Relaxed structures from a DFT study of CH4 adsorbed on GaN(0001), with three F for every four top Ga atoms

They can include metastable forms and reference structures, such as a clean host or a free molecule. Learned potentials proposed many of the starting structures, and made any amorphous part.

A slab (CF9Ga48H13N48), relaxed in r2SCAN+rVV10 with the first 57 atoms held:
119
Lattice="11.0056 0 0 -5.5028 9.5311 0 0 0 28" pbc="T T F"
H 1.827 0.012 5
H -0.903 1.589 5
H 1.827 3.165 5
H 7.33 3.189 5
H 4.599 4.766 5
H 7.33 6.342 5
H 1.827 6.366 5
H -0.903 7.943 5
H 1.827 9.519 5
N 7.339 0.003 6.02
N 4.586 1.589 5.953
N 10.085 1.589 6.02
N 1.836 3.18 6.02
N 7.339 3.174 6.02
N -0.917 4.766 5.953
N 4.582 4.766 6.02
N -3.667 6.357 6.02
N 1.836 6.351 6.02
N -0.921 7.943 6.02
N 4.586 7.943 5.953
N -3.667 9.528 6.02
Ga 3.708 0.068 6.603
Ga 0.917 1.589 6.64
Ga 6.341 1.589 6.603
Ga 3.708 3.109 6.603
Ga -1.795 3.245 6.603
Ga 0.839 4.766 6.603
Ga 6.42 4.766 6.64
Ga -1.795 6.286 6.603
Ga 3.708 6.422 6.603
Ga 0.917 7.943 6.64
Ga 6.341 7.943 6.603
Ga 3.708 9.463 6.603
N 3.668 0 8.559
N 9.171 0 8.559
N 0.917 1.589 8.559
N 6.42 1.589 8.559
N -1.834 3.177 8.559
N 3.668 3.177 8.559
N 0.917 4.766 8.559
N 6.42 4.766 8.559
N -1.834 6.354 8.559
N 3.668 6.354 8.559
N -4.586 7.943 8.559
N 0.917 7.943 8.559
Ga 1.834 0 9.197
Ga 7.337 0 9.197
Ga -0.917 1.589 9.197
Ga 4.586 1.589 9.197
Ga 1.834 3.177 9.197
Ga 7.337 3.177 9.197
Ga -0.917 4.766 9.197
Ga 4.586 4.766 9.197
Ga -3.668 6.354 9.197
Ga 1.834 6.354 9.197
Ga -0.917 7.943 9.197
Ga 4.586 7.943 9.197
N 4.605 1.574 11.126
N 1.829 3.146 11.101
N 7.33 3.171 11.147
N -0.939 4.756 11.13
N 4.572 4.79 11.098
N 1.828 6.349 11.14
N -3.661 6.377 11.125
N -0.886 7.952 11.138
N -0.921 1.604 11.178
N 4.589 7.943 11.177
N -3.675 9.53 11.16
N 1.838 9.527 11.177
Ga 3.676 3.178 11.683
Ga 0.911 4.732 11.723
Ga 6.404 4.783 11.706
Ga 9.178 0.005 11.837
Ga 0.92 1.592 11.823
Ga 6.417 1.589 11.836
Ga 9.148 3.194 11.843
Ga 3.652 6.35 11.817
Ga -1.817 6.37 11.752
Ga -4.58 7.941 11.83
Ga 0.936 7.927 11.848
Ga -1.825 9.528 11.782
N 3.696 3.191 13.557
N 0.886 4.628 13.608
N 6.354 4.847 13.59
N -1.804 6.392 13.675
N -1.806 9.527 13.72
N 9.197 0.012 13.802
N 0.938 1.597 13.797
N 6.4 1.613 13.825
N 9.096 3.235 13.85
N 3.625 6.325 13.782
N -4.548 7.931 13.842
N 0.967 7.882 13.825
Ga 4.514 1.65 14.341
Ga 1.961 3.178 14.349
Ga 4.56 4.707 14.31
Ga -0.892 4.835 14.347
Ga -3.609 6.281 14.285
Ga 1.887 0.025 14.371
Ga -0.93 1.637 14.407
Ga 7.194 3.328 14.408
Ga 1.752 6.149 14.416
Ga -0.879 7.933 14.396
Ga 4.567 7.909 14.406
Ga 1.843 9.527 14.432
F 5.506 3.545 15.633
F 2.582 4.608 15.614
F 3.124 1.833 15.669
F 7.87 5.099 15.701
F 0.08 5.792 15.701
F -0.703 1.895 16.15
F 4.587 7.586 16.149
F -1.237 8.175 16.116
F 7.308 0.12 16.186
H 0.862 0.449 16.296
H -3.023 8.94 16.274
C -3.953 9.269 16.776
H -4.526 8.394 17.066
H 1.948 0.295 17.623

A slab (CF9Ga48H13N48), relaxed in r2SCAN+rVV10 with the first 57 atoms held:
119
Lattice="11.0056 0 0 -5.5028 9.5311 0 0 0 28" pbc="T T F"
H 1.827 0.012 5
H -0.903 1.589 5
H 1.827 3.165 5
H 7.33 3.189 5
H 4.599 4.766 5
H 7.33 6.342 5
H 1.827 6.366 5
H -0.903 7.943 5
H 1.827 9.519 5
N 7.339 0.003 6.02
N 4.586 1.589 5.953
N 10.085 1.589 6.02
N 1.836 3.18 6.02
N 7.339 3.174 6.02
N -0.917 4.766 5.953
N 4.582 4.766 6.02
N -3.667 6.357 6.02
N 1.836 6.351 6.02
N -0.921 7.943 6.02
N 4.586 7.943 5.953
N -3.667 9.528 6.02
Ga 3.708 0.068 6.603
Ga 0.917 1.589 6.64
Ga 6.341 1.589 6.603
Ga 3.708 3.109 6.603
Ga -1.795 3.245 6.603
Ga 0.839 4.766 6.603
Ga 6.42 4.766 6.64
Ga -1.795 6.286 6.603
Ga 3.708 6.422 6.603
Ga 0.917 7.943 6.64
Ga 6.341 7.943 6.603
Ga 3.708 9.463 6.603
N 3.668 0 8.559
N 9.171 0 8.559
N 0.917 1.589 8.559
N 6.42 1.589 8.559
N -1.834 3.177 8.559
N 3.668 3.177 8.559
N 0.917 4.766 8.559
N 6.42 4.766 8.559
N -1.834 6.354 8.559
N 3.668 6.354 8.559
N -4.586 7.943 8.559
N 0.917 7.943 8.559
Ga 1.834 0 9.197
Ga 7.337 0 9.197
Ga -0.917 1.589 9.197
Ga 4.586 1.589 9.197
Ga 1.834 3.177 9.197
Ga 7.337 3.177 9.197
Ga -0.917 4.766 9.197
Ga 4.586 4.766 9.197
Ga -3.668 6.354 9.197
Ga 1.834 6.354 9.197
Ga -0.917 7.943 9.197
Ga 4.586 7.943 9.197
N 4.614 1.591 11.12
N 1.826 3.143 11.116
N 7.333 3.181 11.146
N -0.938 4.745 11.113
N 4.568 4.786 11.112
N -3.677 6.384 11.116
N 1.831 6.355 11.146
N -0.887 7.94 11.118
N 1.831 0.003 11.154
N -0.912 1.59 11.187
N 4.588 7.941 11.189
N 1.834 9.53 11.185
Ga 3.69 0 11.733
Ga 3.671 3.176 11.708
Ga 0.903 4.739 11.712
Ga 6.406 4.793 11.72
Ga -1.832 6.355 11.707
Ga 6.425 1.602 11.839
Ga 9.156 3.182 11.832
Ga 3.653 6.349 11.834
Ga 0.922 7.93 11.844
Ga -4.575 7.954 11.849
Ga 9.173 -0.001 11.852
Ga 0.927 1.578 11.855
N 3.675 3.179 13.605
N 0.859 4.66 13.601
N 6.362 4.874 13.608
N -1.828 6.352 13.602
N -1.736 9.53 13.629
N 6.423 1.645 13.833
N 9.119 3.212 13.816
N 3.614 6.317 13.821
N 0.919 7.888 13.835
N 3.674 9.53 13.829
N 0.966 1.569 13.859
N -4.535 7.966 13.851
Ga 4.541 1.632 14.325
Ga 1.907 3.209 14.318
Ga 4.577 4.7 14.322
Ga -0.927 4.83 14.317
Ga -3.594 6.327 14.323
Ga -0.964 7.898 14.325
Ga 7.322 0.001 14.435
Ga -0.919 1.617 14.43
Ga 7.234 3.36 14.407
Ga 1.727 6.173 14.406
Ga 4.588 7.912 14.427
Ga 2.025 0.002 14.461
F 3.208 1.474 15.688
F 5.469 3.585 15.658
F 2.435 4.522 15.659
F 7.949 4.998 15.654
F -0.03 5.945 15.654
F -2.306 8.037 15.684
F -0.898 1.926 16.172
F 4.652 7.598 16.168
F 1.537 9.528 16.179
H -4.605 9.483 16.305
C 1.168 0.117 17.365
H 1.411 1.165 17.508
H -3.501 9.007 17.63
H -5.239 9.377 17.902
